DFT-LDA gives the Al3Zr2(100) surface (Fdd2) (film thickness 4.8 Å) a work function of 4.1 eV.
r²SCAN gives the Al7Ti3(110) surface (C2/m) (film thickness 15.0 Å) a work function of 4.0 eV.
BEEF-vdW gives the Co3Ta(100) surface (I4/mmm) (film thickness 7.2 Å) a work function of 4.6 eV.
rMS-RPBEl gives a neutral selenium-on-sulfur antisite (site 2 of 3) in a sheet of NbS3SeW (simulation box of 36 atoms) (remark: doubtful) a work function of 5.7 eV.
r²SCAN predicts that the Pt3Te8(0001) surface (R-3) (film thickness 3.6 Å) has a work function of 4.0 eV.
r²SCAN gives the Ni4Si(110) surface (I4/m) (film thickness 15.3 Å) a work function of 4.5 eV.
GGA-PBEsol gives the Co2HoSi2(100) surface (I4/mmm) (film thickness 3.8 Å) a work function of 4.2 eV.
GGA-PBEsol predicts that the AgIn4(001) surface (I4/m) (film thickness 9.8 Å) (remark: doubtful: the cells may differ in a second way, such as a distortion that only some of them made, so their differences needn't come from the stated change) has a work function of 4.0 eV.
HSEsol+SOC predicts that a (100) film of TaWMo (about 13 Å thick, with Ti for the outermost Mo) has a work function of 3.9 eV.
GGA-PBEsol predicts that the cobalt monogermanide(001) surface (Pnma) (film thickness 12.1 Å) has a work function of 4.6 eV.
GGA-PBEsol predicts that the AlC2Cr4Ge(11-20) surface (P-6m2) (film thickness 4.3 Å) has a work function of 4.2 eV.
r2SCAN+SOC predicts that the NbTi(110) surface (P4/mmm) (film thickness 12.1 Å) has a work function of 4.7 eV.
HSE12 predicts that the GeTiY(100) surface (I4/mmm) (film thickness 8.0 Å) has a work function of 3.4 eV.
HSE gives the Ta2Zr(10-10) surface (P63/mmc) (film thickness 9.6 Å) a work function of 3.8 eV.
HSE gives the BaCu2Si(10-10) surface (P63/mmc) (film thickness 10.7 Å) a work function of 2.7 eV.
SOGGA predicts that the InPd2U2(100) surface (P4/mbm) (film thickness 11.2 Å) has a work function of 3.3 eV.
vdW-DF2 gives the CCrMoSi2Y2(010) surface (Cm) (film thickness 9.3 Å) a work function of 3.6 eV.
HSE predicts that a slab cut parallel to the (100) plane of CuPtZr4 (around 10 angstroms thick, outermost zirconium swapped out for hafnium) has a work function of 3.4 eV.
HSE predicts that the Ca5GeZn4(110) surface (P4/mmm) (film thickness 5.1 Å) has a work function of 2.8 eV.
GGA-PBEsol predicts that a slab cut parallel to the (101) plane of AuCa4Pt (~12 Å thick ({111} of the parent cubic lattice), outermost Ca replaced by Y) has a work function of 2.8 eV.
HISS predicts that the (110) surface of NbMo4 (I4/m) (15.0 Å film) has a work function of 3.9 eV.
GGA-PBEsol predicts that the Cu7Pt5(010) surface (C2/m) (film thickness 4.0 Å) has a work function of 4.9 eV.
HSE12 gives a slab cut parallel to the (100) plane of AgPd4Sn (ca. 8 Å thick, in the ordered crystal's own setting, outermost Pd sites occupied by Cu) a work function of 4.2 eV.
r²SCAN gives the Ba3Cu2Pd2(010) surface (C2/m) (film thickness 10.9 Å) a work function of 2.5 eV.